Simulation summary

When cubic TaC(100) on a monoclinic ScNbO4(010) substrate is calculated with r²SCAN+rVV10 with HSE06 band edges (remark: this method failed a lab check: a barrier's change between two metals on one substrate), the Schottky barrier Φ_n is 0.463 eV and the Schottky barrier Φ_p is 4.67 eV.